DFT results

[PBEsol on HSE06 geometries] rutile GeO2 (P42/mnm), Rh on Ge's site, charge +1, spin 1, about D2h symmetry, nucleus: Ge with 6 O at 1.85 to 1.90 Å, 3.47 Å from the atom with the most spin, mean of 4 alike: nuclear quadrupole coupling constant C_Q of ⁷³Ge = 14.4 MHz, spin-up minus spin-down electron count in the atom's Voronoi cell = 0.001 electrons